{"formula": "dissociation step *CHCHCHCHCH → *CHCHCH + *C2H2 on the (110) facet of RhAl terminated by both Al and Rh", "xc": "rev-vdW-DF2", "remark": "this method missed its lab check", "forward barrier Ea,fwd, referenced to the adsorbed reactant [eV]": 0.97}
{"formula": "the reaction SiI2OCH(CH2N(CH3)2)(CH3)* → dmap* + SiI2* on Ni/Si-terminated NiSi(111)", "case": "dmap: 1-dimethylamino-2-propoxide", "xc": "rev-vdW-DF2", "remark": "this method missed its lab check", "forward barrier Ea,fwd, referenced to the adsorbed reactant [eV]": 0.57}
{"formula": "reaction AlH(acac)* → Al(acac)* + H* on Rh(111)", "case": "acac: acetylacetonate", "xc": "RPBE//rev-vdW-DF2", "forward barrier Ea,fwd, referenced to the adsorbed reactant [eV]": 0.02}
{"formula": "the reaction SiH2CH2CHCH2* → CH2CHCH2* + SiH2* on Si-terminated IrSi(011) (axes b < a < c)", "xc": "RPBE//rev-vdW-DF2", "forward barrier Ea,fwd, referenced to the adsorbed reactant [eV]": 0.47}